formula  symmetry  system  method  remark  expansion normal to the sheet [Å]
Cu  No. 225  decohesion at a (111) layer of lead atoms substituting for copper, lead sheet concentration 4.52/nm², equivalent to 1 in every 4 primitive planar cells, neutral supercell, to be split at an interlayer distance of 2.06 Å, Pb in the still intact crystal  r2SCAN meta-GGA  estimated from the stress that remains  0.35